Simulation summary

When the Mo (bcc) grain boundary (Σ3, twist, (110) plane) with As solute (one solute atom per 0.84 nm²) is calculated with RPBE (remark: the same calculation in r2SCAN missed its lab check), the solute binding energy at the most stable site relative to a substitutional site in bulk Mo, negative if bound is -0.30 eV.